{"compound": "rutile SnO2", "space_group": "P42/mnm", "system": "N on O's site next to Zn on Sn's site, charge +2, spin 1/2, about C1 symmetry", "method": "HSE", "net spin magnetization summed over all N sites [electrons]": 0.62, "net spin magnetization summed over all O sites [electrons]": 0.33, "net spin magnetization summed over all Sn sites [electrons]": 0.02, "net spin magnetization summed over all Zn sites [electrons]": 0.03}
{"compound": "cubic yttrium(III) oxide", "space_group": "No. 206", "system": "defect pair of an yttrium vacancy defect and nitrogen incorporated on the oxygen sublattice, charge -1, spin 1/2, on the Y site with 6 O at a mean 2.28 Å, about C1 symmetry", "method": "HSE", "remark": "this charge is never the stable one", "net spin magnetization summed over all N sites [electrons]": 0.73, "net spin magnetization summed over all O sites [electrons]": 0.25, "net spin magnetization summed over all Y sites [electrons]": 0.02}
{"compound": "monoclinic zirconium oxide", "system": "defect pair of yttrium incorporated on the zirconium sublattice and nitrogen incorporated on the oxygen sublattice, charge -1, spin 1/2, on the O site with 4 Zr at a mean 2.21 Å, about C1 symmetry", "method": "HSE", "remark": "this charge is never the stable one", "net spin magnetization summed over all N sites [electrons]": 0.82, "net spin magnetization summed over all O sites [electrons]": 0.16, "net spin magnetization summed over all Y sites [electrons]": 0.03, "net spin magnetization summed over all Zr sites [electrons]": -0.02}
{"compound": "wurtzite ZnO", "space_group": "P63mc", "system": "N on O's site next to Na on Zn's site, charge +2, spin 1, about C1 symmetry", "method": "r2SCAN on HSE06 geometries", "net spin magnetization summed over all N sites [electrons]": 1.13, "net spin magnetization summed over all Na sites [electrons]": 0.01, "net spin magnetization summed over all O sites [electrons]": 0.72, "net spin magnetization summed over all Zn sites [electrons]": 0.14}